Simulation summary

crystal & symmetry & functional & result \\
\hline
hexagonal N$_{2}$SiTi$_{3}$ & #194 & DFT-r2SCAN & imaginary dielectric function ε$_{2}$ (interband only) at 3 eV 8.9; imaginary dielectric function ε$_{2}$ (interband only) at 5 eV 8.0 \\
rhombohedral MgNi$_{3}$Si$_{6}$ & #166 & DFT-r2SCAN & imaginary dielectric function ε$_{2}$ (interband only) at 3 eV 19; imaginary dielectric function ε$_{2}$ (interband only) at 5 eV 10 \\
Rh2CdIn & Fm-3m & DFT-r2SCAN & imaginary dielectric function ε$_{2}$ (interband only) at 3 eV 9.6; imaginary dielectric function ε$_{2}$ (interband only) at 5 eV 9.4 \\
rhombohedral PS$_{3}$Se$_{4}$Y$_{8}$ & #166 & DFT-r2SCAN & imaginary dielectric function ε$_{2}$ (interband only) at 0.5 eV 74; imaginary dielectric function ε$_{2}$ (interband only) at 0.75 eV 19; imaginary dielectric function ε$_{2}$ (interband only) at 1 eV 7.5; imaginary dielectric function ε$_{2}$ (interband only) at 1.25 eV 17; imaginary dielectric function ε$_{2}$ (interband only) at 1.5 eV 15; imaginary dielectric function ε$_{2}$ (interband only) at 2 eV 4.5 \\
hexagonal BaRh$_{2}$Sn & #194 & DFT-r2SCAN & imaginary dielectric function ε$_{2}$ (interband only) at 3 eV 11; imaginary dielectric function ε$_{2}$ (interband only) at 5 eV 3.1 \\
tetragonal Eu$_{2}$OSc$_{2}$Sn$_{2}$ & #139 & DFT-r2SCAN & imaginary dielectric function ε$_{2}$ (interband only) at 3 eV 8.7; imaginary dielectric function ε$_{2}$ (interband only) at 5 eV 6.0 \\
monoclinic MoP$_{2}$ (molybdenum diphosphide) & #12 & DFT-r2SCAN & imaginary dielectric function ε$_{2}$ (interband only) at 3 eV 15; imaginary dielectric function ε$_{2}$ (interband only) at 5 eV 20 \\
tetragonal IrRh$_{2}$Y$_{3}$ & #123 & DFT-r2SCAN & imaginary dielectric function ε$_{2}$ (interband only) at 3 eV 8.7; imaginary dielectric function ε$_{2}$ (interband only) at 5 eV 11 \\
LaRh2Ga & Pmmn & DFT-r2SCAN & imaginary dielectric function ε$_{2}$ (interband only) at 3 eV 16; imaginary dielectric function ε$_{2}$ (interband only) at 5 eV 6.1 \\
monoclinic Ba$_{2}$Pd$_{6}$SiSn & #12 & DFT-r2SCAN & imaginary dielectric function ε$_{2}$ (interband only) at 3 eV 9.0; imaginary dielectric function ε$_{2}$ (interband only) at 5 eV 4.4 \\
monoclinic Al$_{2}$ZnZr$_{2}$ & #12 & DFT-r2SCAN & imaginary dielectric function ε$_{2}$ (interband only) at 3 eV 12; imaginary dielectric function ε$_{2}$ (interband only) at 5 eV 12 \\
tetragonal NbPd$_{5}$Zn & #123 & DFT-r2SCAN & imaginary dielectric function ε$_{2}$ (interband only) at 3 eV 25; imaginary dielectric function ε$_{2}$ (interband only) at 5 eV 7.2 \\
hexagonal Ni$_{5}$Si$_{3}$ & #193 & DFT-r2SCAN & imaginary dielectric function ε$_{2}$ (interband only) at 3 eV 10; imaginary dielectric function ε$_{2}$ (interband only) at 5 eV 8.6 \\
Sr3Pd4As4 & Immm & DFT-r2SCAN & imaginary dielectric function ε$_{2}$ (interband only) at 3 eV 6.7; imaginary dielectric function ε$_{2}$ (interband only) at 5 eV 6.2 \\
tetragonal Ir$_{2}$LaTiZn & #119 & DFT-r2SCAN & imaginary dielectric function ε$_{2}$ (interband only) at 0.5 eV 69; imaginary dielectric function ε$_{2}$ (interband only) at 0.75 eV 51; imaginary dielectric function ε$_{2}$ (interband only) at 1 eV 41; imaginary dielectric function ε$_{2}$ (interband only) at 1.25 eV 28; imaginary dielectric function ε$_{2}$ (interband only) at 1.5 eV 21; imaginary dielectric function ε$_{2}$ (interband only) at 2 eV 28 \\
orthorhombic AlMg$_{6}$Y & #38 & DFT-r2SCAN & imaginary dielectric function ε$_{2}$ (interband only) at 3 eV 9.0; imaginary dielectric function ε$_{2}$ (interband only) at 5 eV 2.4 \\
monoclinic Cu$_{3}$S$_{2}$Sb & #12 & DFT-r2SCAN & imaginary dielectric function ε$_{2}$ (interband only) at 0.5 eV 26; imaginary dielectric function ε$_{2}$ (interband only) at 0.75 eV 24; imaginary dielectric function ε$_{2}$ (interband only) at 1 eV 16; imaginary dielectric function ε$_{2}$ (interband only) at 1.25 eV 15; imaginary dielectric function ε$_{2}$ (interband only) at 1.5 eV 10; imaginary dielectric function ε$_{2}$ (interband only) at 2 eV 11 \\
tetragonal Gd$_{2}$Ge$_{2}$OSc$_{2}$ & #139 & DFT-r2SCAN & imaginary dielectric function ε$_{2}$ (interband only) at 0.5 eV 31; imaginary dielectric function ε$_{2}$ (interband only) at 0.75 eV 23; imaginary dielectric function ε$_{2}$ (interband only) at 1 eV 17; imaginary dielectric function ε$_{2}$ (interband only) at 1.25 eV 14; imaginary dielectric function ε$_{2}$ (interband only) at 1.5 eV 15; imaginary dielectric function ε$_{2}$ (interband only) at 2 eV 16 \\
Ni12Pt2Si7 & P-6 & DFT-r2SCAN & imaginary dielectric function ε$_{2}$ (interband only) at 3 eV 10; imaginary dielectric function ε$_{2}$ (interband only) at 5 eV 8.9 \\
monoclinic Al$_{4}$Ba$_{3}$Zn$_{2}$ & #12 & DFT-r2SCAN & imaginary dielectric function ε$_{2}$ (interband only) at 3 eV 12; imaginary dielectric function ε$_{2}$ (interband only) at 5 eV 4.8 \\
tetragonal Au$_{3}$Zn & #142 & DFT-r2SCAN & imaginary dielectric function ε$_{2}$ (interband only) at 3 eV 8.7; imaginary dielectric function ε$_{2}$ (interband only) at 5 eV 4.7 \\
tetragonal Bi$_{4}$Pd$_{3}$Sr$_{2}$ & #139 & r²SCAN+rVV10 & imaginary dielectric function ε$_{2}$ (interband only) at 3 eV 9.9; imaginary dielectric function ε$_{2}$ (interband only) at 5 eV 6.9 \\
Cs5Hg19 & I4/m & DFT-r2SCAN & imaginary dielectric function ε$_{2}$ (interband only) at 0.5 eV 37; imaginary dielectric function ε$_{2}$ (interband only) at 0.75 eV 16; imaginary dielectric function ε$_{2}$ (interband only) at 1 eV 8.7; imaginary dielectric function ε$_{2}$ (interband only) at 1.25 eV 9.8; imaginary dielectric function ε$_{2}$ (interband only) at 1.5 eV 12; imaginary dielectric function ε$_{2}$ (interband only) at 2 eV 10 \\
tetragonal CuNi$_{2}$Y$_{5}$ & #140 & DFT-r2SCAN & imaginary dielectric function ε$_{2}$ (interband only) at 3 eV 9.9; imaginary dielectric function ε$_{2}$ (interband only) at 5 eV 4.4 \\
tetragonal Ag$_{6}$CrO$_{8}$Si & #141 & DFT-r2SCAN & imaginary dielectric function ε$_{2}$ (interband only) at 0.5 eV 0.01; imaginary dielectric function ε$_{2}$ (interband only) at 0.75 eV 0.04; imaginary dielectric function ε$_{2}$ (interband only) at 1 eV 0.21; imaginary dielectric function ε$_{2}$ (interband only) at 1.25 eV 0.48; imaginary dielectric function ε$_{2}$ (interband only) at 1.5 eV 0.94; imaginary dielectric function ε$_{2}$ (interband only) at 2 eV 2.6 \\
cubic AlF$_{6}$Sr & #225 & DFT-r2SCAN & imaginary dielectric function ε$_{2}$ (interband only) at 3 eV 0.36; imaginary dielectric function ε$_{2}$ (interband only) at 5 eV 0.00 \\
tetragonal Ca$_{3}$Mg$_{4}$Sc & #123 & DFT-r2SCAN & imaginary dielectric function ε$_{2}$ (interband only) at 0.5 eV 45; imaginary dielectric function ε$_{2}$ (interband only) at 0.75 eV 22; imaginary dielectric function ε$_{2}$ (interband only) at 1 eV 18; imaginary dielectric function ε$_{2}$ (interband only) at 1.25 eV 13; imaginary dielectric function ε$_{2}$ (interband only) at 1.5 eV 10; imaginary dielectric function ε$_{2}$ (interband only) at 2 eV 9.1 \\
ScAgIn2 & P4/mmm & DFT-r2SCAN & imaginary dielectric function ε$_{2}$ (interband only) at 3 eV 13; imaginary dielectric function ε$_{2}$ (interband only) at 5 eV 7.7 \\
orthorhombic Ag$_{2}$Au$_{3}$Ba$_{8}$ & #65 & DFT-r2SCAN & imaginary dielectric function ε$_{2}$ (interband only) at 0.5 eV 69; imaginary dielectric function ε$_{2}$ (interband only) at 0.75 eV 31; imaginary dielectric function ε$_{2}$ (interband only) at 1 eV 27; imaginary dielectric function ε$_{2}$ (interband only) at 1.25 eV 19; imaginary dielectric function ε$_{2}$ (interband only) at 1.5 eV 10; imaginary dielectric function ε$_{2}$ (interband only) at 2 eV 3.7 \\
rhombohedral MgSc$_{4}$Zn$_{3}$ & #166 & DFT-r2SCAN & imaginary dielectric function ε$_{2}$ (interband only) at 0.5 eV 21; imaginary dielectric function ε$_{2}$ (interband only) at 0.75 eV 7.5; imaginary dielectric function ε$_{2}$ (interband only) at 1 eV 14; imaginary dielectric function ε$_{2}$ (interband only) at 1.25 eV 21; imaginary dielectric function ε$_{2}$ (interband only) at 1.5 eV 21; imaginary dielectric function ε$_{2}$ (interband only) at 2 eV 18 \\
tetragonal Ga$_{2}$HfRh$_{5}$Y$_{2}$ & #127 & DFT-r2SCAN & imaginary dielectric function ε$_{2}$ (interband only) at 0.5 eV 77; imaginary dielectric function ε$_{2}$ (interband only) at 0.75 eV 47; imaginary dielectric function ε$_{2}$ (interband only) at 1 eV 30; imaginary dielectric function ε$_{2}$ (interband only) at 1.25 eV 22; imaginary dielectric function ε$_{2}$ (interband only) at 1.5 eV 18; imaginary dielectric function ε$_{2}$ (interband only) at 2 eV 15 \\
Ca4AuGa & C2/c & DFT-r2SCAN & imaginary dielectric function ε$_{2}$ (interband only) at 3 eV 3.5; imaginary dielectric function ε$_{2}$ (interband only) at 5 eV 4.5 \\